{"formula": "tetragonal molybdenum disilicide", "sg": "No. 139", "case": "vacancies created by randomly removing Si atoms, 3.2 per 100 lattice sites, or 5% of the Si sites", "xc": "DFT-PBEsol", "typical d_NN(Mo–Mo) [Å]": 3.14, "typical distance d(Mo–Si) to the closest Si atom [Å]": 2.58, "typical d_NN(Si–Si) [Å]": 2.59}